DFT results

amorphous SiO2 with 4.1 OH per nm², reaction O-H* + HfI4 → O-HfI3* + HI at a full inhibitor layer of butylphosphonic acid (bound by BuPO3H2 + OH* → PC4H10O3* + H2O; 3.4 per nm²), less one molecule per cell,, 1.45 nm² cell by r2SCAN+rVV10 (remark: not checked against measurements; an unconfirmed saddle; one patch of a glass that a learned potential made; the slab has a lower form) → transition-state level, with the zero of energy at the separated reactants -0.67 eV, E_TS − E_IS, with the adsorbed state as initial state (IS) 1.50 eV, change in transition-state energy due to the inhibitor (inhibited − uninhibited, most favorable site on each) 0.14 eV